HSE run on wurtzite-structure AlN containing 25 at.% strontium and 25 at.% tin relative to total cations, fully relaxed, single Al24Sr12Sn12N48 SQS (remark: the same calculation in r2SCAN+rVV10 missed its lab check) finished: electromechanical coupling factor kt² = 7.9 %
GGA-PBEsol run on wurtzite GaN with Ca on 4.17% of the cation sites and Sn on 4.17% of the cation sites, stress-free, one quasi-random Ga44Ca2Sn2N48 cell (remark: not checked against measurements) finished: electromechanical coupling factor kt² = 2.0 %